DFT results

- AlB2-type B$_{2}$Nb, r²SCAN geometry: r2SCAN mean Fermi velocity v$_{F}$ 9.20 ×10⁵ m/s
- A-type La$_{2}$O$_{3}$, migration of the Zr$_{\mathrm{La}}$–V$_{\mathrm{La}}$ pair, path: the lowest for long-range travel within one plane, charge -2: r2SCAN (remark: a rival form or path lies close; not checked against measurements) migration volume ΔV$_{m}$ = ∂E$_{m}$/∂P 8.6 Å3, rate of change of the diffusion barrier with equibiaxial tensile strain in the (001) plane -4 meV/%, (∂E$_{m}$/∂ε)_min over orientations, uniaxial stress along [100], tension positive -35 meV/%, upper limit over orientations of the slope of hopping barrier versus tensile strain, uniaxial loading along [100] 16 meV/%
- Nd-doped tetragonal (P42/nmc) ZrO$_{2}$ with Nd on 18.8% of cation sites and compensating vacancies on 4.69% of O sites, stress-free, Zr$_{26}$Nd$_{6}$O$_{61}$ SQS supercell, one configuration: LDA (remark: the same calculation in r2SCAN+rVV10 missed its lab check; the tetragonal cell is distorted, and is tetragonal only on average; nearer to cubic than to tetragonal) energy above the monoclinic phase -108.4 meV per formula unit
- SiClF* ⟶ SiCl* + F* at the Si-terminated (011) facet of IrSi (lattice constants b < a < c): r²SCAN+rVV10//rev-vdW-DF2 (remark: not checked against measurements) reaction energy at infinite separation of the adsorbed species 0.09 eV
- an antiparallel bilayer of HfSe2 sliding from AbC AcB to AbC BaC stacking, under a vertical pressure of 2 GPa, sites lettered from the bottom, anions in capitals: r²SCAN+rVV10 (remark: not checked against measurements) a (fixed at the monolayer value) 3.748 Å, Δ(V$_{vac}$,top − V$_{vac}$,bottom) -154.7 mV, magnitude of ΔP_2D/2 on switching (out-of-plane dipole per unit area) 0.685 pC/m, barrier to relative in-plane translation of the layers 25.24 meV per unit cell, area-normalised energy barrier to interlayer sliding 2.075 meV/Å^2, maximum shear stress along the interlayer sliding path 480 MPa
- the aqueous cleavage of the Si-N bond of Si(NHSiH3)3-NH2 (a cluster model of silicon nitride) by water (helped by HF), 3 further explicit waters, etchant at 1 mol/L, associative path: PBE0-D3(BJ)/SMD//B3LYP-D4 (remark: this method missed its lab check; in ωB97M-V/SMD it lies below a neighboring minimum, so is no barrier from that side) ΔG(isolated reactants → transition state 2) for cleavage of the Si–N bond at 25 °C 13.5 kJ mol⁻¹
- Ni vacancy in amorphous Ni$_{60}$Nb$_{40}$, mean value over the sites sampled: r2SCAN (remark: not checked against measurements; a learned potential made the glass; only 2 sites gave a value; sites were chosen for an easy hop of the host's atom) ΔE$_{f}$ relative to bulk nickel 1.73 eV
- clean (110) surface of tungsten, dichlorobis(cyclopentadienyl)hafnium adsorbed on a full inhibitor layer of butanethiol (bound by BuSH → C4H9* + S* + ½ H2; 2.7 per nm²), at a gas pressure of 10 Pa, in a 1.48 nm² simulation cell: transition-state theory on optB88-vdW//r²SCAN+rVV10 (remark: not checked against measurements; with estimated vibrations) lg θ$_{eq}$ for molecular adsorption at 250 °C, with no reactions considered -4.6
- amorphous indium gallium zinc oxide with an atomic ratio of In:Ga:Zn = 1:3:2, Ga atom (bonded to 5 O; 3.46 Å from the defect) at interstitial H (charge -1; as a hydroxyl; nearest metals Zn at 2.3 Å, Ga at 2.4 Å, Ga at 2.4 Å, In at 2.8 Å and In at 3.2 Å): r2SCAN (remark: not checked against measurements; a learned potential made the glass; metals trap two of the electrons, and in HSE06 such forms are almost never as stable as charge +1; includes a lasting rearrangement of the glass; without the cell's charged background, about 0.2 eV higher per unit of positive charge; with the core hole its sign may differ) Ga 1s BE shift (initial state only) vs. mean Ga BE of the defect-free film 0.35 eV, initial-state chemical shift of the Ga 1s XPS binding energy from the same atom's defect-free value 0.22 eV
- polar orthorhombic O$_{2}$Zr, zirconium-site yttrium, at the chemical-potential limit giving the lowest formation energy, Δμ(Y) = -8.41 eV, Δμ(Zr) = -8.99 eV (elemental references): r²SCAN with HSE06 band edges + a polaron self-interaction correction (remark: not checked against measurements) formation energy in the 0 charge state with the Fermi level at the valence band maximum 2.00 eV
- clean (110) surface of molybdenum, reaction Mo(NtBu)2(NMe2)2 → Mo(NtBu)2(NMe2)* + NMe2* (Mo(NtBu)2(NMe2)2 = bis(tert-butylimido)bis(dimethylamido)molybdenum) at a full inhibitor layer of acetic acid (bound by AcOH → C2H3O* + O* + ½ H2; 3.9 per nm²), supercell area of 1.54 nm²: rev-vdW-DF2//r²SCAN+rVV10 (remark: not checked against measurements) reaction energy from the separated reactants to the adsorbed products 0.85 eV
- monoclinic (P21/c) Hf$_{0.5}$Zr$_{0.5}$O$_{2}$ with Al on 6.25% and Ga on 6.25% of cation sites and compensating vacancies on 3.12% of O sites, stress-free, Hf$_{14}$Zr$_{14}$Al$_{2}$Ga$_{2}$O$_{62}$ SQS supercell, one configuration: r²SCAN+rVV10 mass per unit volume 7.552 g/cm^3, effective phonon frequency of the polar modes 346 cm^-1
- a-InGaZnO$_{4}$, In atom (bonded to 6 O; 3.95 Å from the defect) at an O vacancy (charge +2; the missing O was bonded to 1 In, 1 Ga and 1 Zn; nearest metals In at 2.1 Å, Zn at 2.2 Å, Ga at 2.4 Å, Zn at 2.9 Å and Zn at 3.0 Å): LAK on r²SCAN geometries (remark: such values missed their lab check, which had only other elements; a learned potential made the glass) ¹¹⁵In quadrupolar coupling constant C_Q 309 MHz
- substitutional Pd at the Ti site 1.0 Å below the Si-terminated C54-TiSi$_{2}$(111) surface, lattice constants ordered a < b < c: RPBE on rescaled rev-vdW-DF2 geometries (remark: the same calculation in rev-vdW-DF2 missed its lab check on pure metals; the clean surface is partly reconstructed) E$_{sub}$ (Pd replacing Ti, solid Pd and Ti as references) 0.50 eV, segregation energy relative to the equivalent site 4.7 Å below the surface (negative if this site is favored) -1.06 eV
- SiH3(NiPr2) adsorbed on Si0.5Ge0.5(100)-(2×1), with one H on each dimer atom, coverage 0.82 per nm², intact: r²SCAN+rVV10 (remark: not checked against measurements; one random arrangement of the alloy) adsorption energy (negative if bound) -0.46 eV
- Ti_Si in TaSi$_{2}$(10$\bar{1}$2) (Si-terminated, top-plane site): rev-vdW-DF2 z(Ti) − z(top atoms of clean surface) 0.31 Å, Ti displacement from the ideal lattice site 0.69 Å, d$_{min}$(Ti–Si) 2.51 Å, d$_{min}$(Ti–Ta) 2.67 Å, QTAIM charge of Ti 0.78 e, maximum host-atom displacement 0.21 Å
- amorphous indium gallium zinc oxide with an atomic ratio of In:Ga:Zn = 1:1:4, interstitial H (charge 0; as H on metal; nearest metals Zn at 1.8 Å, Zn at 1.8 Å, Ga at 3.1 Å, In at 3.1 Å and Zn at 3.2 Å): LAK on r²SCAN geometries (remark: not checked against measurements; a learned potential made the glass; the structure isn't a minimum in HSE06; this form is never the stable one in HSE06) square root of the second central moment of the full EPR spectrum due to In, Ga and H hyperfine interactions 13.8 mT, standard deviation of the full EPR spectrum due to In, Ga and H hyperfine splittings excluding the largest-contributing nucleus 6.7 mT, participation ratio P of the spin distribution (~160-atom cell, whole cell = 1) 0.046
- gas-phase reaction between RhCl₃ and atomic H yielding RhCl₂ and HCl by abstraction: ωB97X-D3(BJ) (remark: a ground state's spin is unsure) entropy of activation at 298 K and 1 bar (doublet pathway, from separated reactants) -89.1 J/(mol K), ZPE correction to the doublet barrier height measured from the isolated reactants 13.8 kJ mol⁻¹
- B substituting for Si at the (114)[1-10] symmetric tilt grain boundary in C11b WSi2, substituting on the most open Si site, one solute atom per 0.82 nm²: r2SCAN (remark: not checked against measurements) impurity segregation energy with respect to a substitutional lattice site in bulk WSi$_{2}$ (negative if bound) -1.05 eV
- a-In$_{2}$O$_{3}$, 11 O atoms (those within 4 Å of the defect) at an O vacancy (charge +2; the missing O was bonded to 4 In; nearest metals In at 2.2 Å, In at 2.5 Å, In at 2.9 Å, In at 3.0 Å and In at 3.6 Å): r2SCAN (remark: not checked against measurements; a learned potential made the glass; without the cell's charged background, about 0.2 eV higher per unit of positive charge) mean O 1s binding energy shift in the initial-state approximation, relative to the same atoms without the defect 0.14 eV
- gaseous Se(OH)(OiPr), name: hydroxo(isopropoxo)selenium: ωB97X-D3(BJ) zero-point vibrational energy 3.083 eV
- one Nb atom on suspended single-layer 1H-TaS$_{2}$ with one O substituting for S on the upper side: r²SCAN+rVV10 on rev-vdW-DF2 geometries (remark: this method missed its lab check; noisy, as this method makes the sheet falsely magnetic) adsorption energy at the most stable site, relative to the isolated atom (positive = bound) 6.50 eV, transition-state energy for penetration relative to the free atom -3.26 eV, energy at the most stable site relative to an adatom on the pristine sheet -0.57 eV, transition-state energy of through-layer migration, adatom on the pristine layer as reference 2.68 eV
- the aqueous equilibrium [Co(H2O)6]²⁺ + C2H3N4⁻ ⇌ [Co(C2H3N4)(H2O)5]⁺ + H2O, ligand, in any protonation state: 3-amino-1,2,4-triazole: LC-ωPBE-D3(BJ)/SMD//B3LYP-D4 with no outer waters (remark: the same calculation in ωB97M-V/SMD missed its lab check; the method's mean absolute error on like measurements is 8.8 log units) log stability constant (log₁₀ K) at 25 °C 11.2
- one Mo atom on free-standing monolayer GaSe with one Se vacancy in the upper face: rev-vdW-DF2 on r²SCAN+rVV10 geometries (remark: the same calculation in r2SCAN+rVV10 missed its lab check; the top is a crossing of two electronic states) transition-state energy for penetration relative to the free atom -1.41 eV, transition-state energy of through-layer migration, adatom on the pristine layer as reference -0.55 eV